Simulation summary

Ag₃Al₂Au (No. 38)
functional: WC
remark: doubtful: it includes the strain energy of another functional's geometry
formation energy referenced to the I4/mmm phases of Au₂Al and Ag₂Al: -14.69 meV/atom

AgAl₂Au₃ (No. 38)
functional: MACE-MPA-0 (machine-learned potential)
remark: doubtful: the cell and its end members may not have kept one structure
formation energy referenced to the I4/mmm phases of Au₂Al and Ag₂Al: -17.12 meV/atom